Calculations on Sb2O3 (P-3m1) with RPBE yield a calculated minimum vertical band gap of 0.874 eV. Experiment gives Sb2O3 (orthorhombic, Pccn) an optical gap of 3.3 eV.

Calculations on Mo2Ti (I4/mmm) with EAM (force field) (remark: without LO-TO splitting) yield a highest optical phonon frequency at Γ of 273 cm^-1.